Compound  Symmetry  System  Method  Remark  Result  measured
FeCSi  C2/m  spins alternating (010) planes  TM  doubtful: it includes the strain energy of another functional's geometry  energy relative to the ferromagnetically initialized state -21.73 meV per Fe atom  -
ScHfPt4Si2  #38  -  SevenNet-0 (machine-learned potential)  -  bulk modulus K 190 GPa  -
ZrNb2Mn3  #139  -  BEEF-vdW  -  magnetic moment per atom 0.0 Bohr magnetons per atom  -
tetragonal SrZrO3  #140  at 6 GPa  DFT-r2SCAN  -  lattice parameter along the a axis 5.698 Å; c 8.299 Å; mass density 5.592 g/cm^3; ⟨dNN⟩ 2.174 Å; d_min(Zr–first shell) 2.074 Å; largest Zr–ligand distance in the first coordination shell 2.075 Å  SrZrO3 (tetragonal perovskite, I4/mcm) at ambient pressure: density 5.3 g/cm³ (1173 K, theoretical density); SrZrO3 (tetragonal, I4/mcm) at ambient pressure: a = 5.85, c = 8.295 Å (high-temperature form, above 900 C)
BaRh3Cu2  #191  -  DFT-r2SCAN  -  calculated Eg 0.0 eV  -
MgZrCoIn  #216  -  optB86b-vdW  -  bulk modulus K 109 GPa  -
WGaF6  #216  -  DFT-r2SCAN  -  formation enthalpy -2.4 eV atom⁻¹  -
C4O2Se4  #14  under biaxial strain of -0.75% in the (010) plane  rVV10  -  calculated lowest direct bandgap 2.301 eV  -
Sc3IrZn2  #139  under biaxial strain of +2% in the (001) plane  PET-OMat-S (machine-learned potential)  -  ΔE vs. the undeformed cell 6.154 meV/atom; average of the two in-plane principal stresses (tension taken as positive) 2.751 GPa  -
La2YBiO4Te2  #38  -  DFT-r2SCAN  -  harmonic mean of the directional hole effective masses 0.648 m0  -
C13H10N4Te5  #5  under biaxial strain of +0.75% in the (010) plane  HSE06+D3  -  mean atomic volume 15 A^3/atom  -
TiHf2TaSi4  #47  [100] axis strained uniaxially by -0.75%  DFT-r2SCAN  -  lattice parameter along the a axis 3.693 Å; b 4.622 Å; c 7.573 Å; mass density 8.968 g/cm^3; ⟨dNN⟩ 2.619 Å; d_min(Hf–first shell) 2.686 Å  -
MoIr  #221  -  PBEsol+DMFT  -  maximum dynamically screened moment of a d shell in the paramagnetic state 0.278 Bohr magnetons; max. instantaneous d moment 1.808 Bohr magnetons; QP mass enhancement 1.121  -
HfZrO4  #115  +2.4% equibiaxial strain in (001), other strain components zero  GW (G0W0@PBE)  -  calculated lowest direct bandgap 5.508 eV  -
NaLiTa2O6  #146  R3 ordered phase, 50% dissimilar pairs  DFT-PBEsol  -  energy measured from that of the R3 ordering with an unlike-pair fraction of 100% 143.6 meV/atom  -
K2SnAs2  #72  [010] axis strained uniaxially by -1.6%  SCAN  -  calculated lowest direct bandgap 1.368 eV  -